Computed values

At the r²SCAN level, cubic CuRh₂Si (space group Fm3̄m) shows a formation energy from the elements of -0.57 eV/atom.

At the SevenNet-l3i5 (machine-learned potential) level, tetragonal AgRh₂MgB (space group P4/mmm) shows an isotropic shear modulus μ (Hill approximation) of 30.96 GPa, a Young's modulus (Voigt–Reuss–Hill average) of 86.64 GPa, a C11 of 267.9 GPa, a C12 of 128.9 GPa, a C13 of 74.12 GPa and a C33 of 219.8 GPa.

At the HSE06 level, tetragonal Ga₄N₃P (space group I4̄2m) shows a computed band gap of 1.75 eV.

According to PBEsol, BaMgRh2N2 (space group P4/mmm) has a formation energy from the elements of -0.17 eV/atom.

At the r2SCAN-L level, tetragonal CuTiZr (space group P4/mmm) shows a mean density of states in a window of roughly ±0.2 eV centred on EF of 0.617 states/eV per atom.

At the PBE0-1/3 level, Sb2Te5 (space group Fdd2) (on the lattice of As2Te5) shows a computed band gap of 1.88 eV.

At the SevenNet-0 (machine-learned potential) level, tetragonal CuMoTi₂ (space group P4/mmm) shows a C44 of 14.00 GPa, a Poisson's ratio (Voigt–Reuss–Hill average) of 0.425, a vL (polycrystal) of 4.757 km/s, an aggregate shear-wave velocity VS of 1.714 km/s and an elastic Debye temperature θD of 233.7 K.

At the HSE06 level, tetragonal PbSn₄Se₅ (space group I4/m) (P = 4 GPa) shows a volume of 25.8 Å³/atom.

According to PBEsol, trigonal Mn₂SiMoC₄ (space group P3m1) has a C13 of 162.4 GPa, a C33 of 380.5 GPa, a C44 of 33.80 GPa, a largest local spin magnetic moment μ_spin of 1.775 Bohr magnetons, a Poisson's ratio (Voigt–Reuss–Hill average) of 0.371 and a vL (polycrystal) of 7.264 km/s.

At the PBEsol level, orthorhombic Sr₃AsSb (space group Pmmn) shows a reciprocal of the direction-averaged inverse hole effective mass of 0.810 m0, an isotropic shear modulus μ (Hill approximation) of 20.74 GPa, a Young's modulus (Voigt–Reuss–Hill average) of 51.96 GPa, a Poisson's ratio (Voigt–Reuss–Hill average) of 0.253 and a vL (polycrystal) of 3.759 km/s.

According to PBEsol, orthorhombic InY₂Si (space group Amm2) has a vL (polycrystal) of 5.094 km/s, an aggregate shear-wave velocity VS of 2.982 km/s and an elastic Debye temperature θD of 340.3 K.

According to r²SCAN, hexagonal ZnV₄C₂S (space group P6̄m2) has an electrical resistivity at 300 K of 51.0 uOhm cm.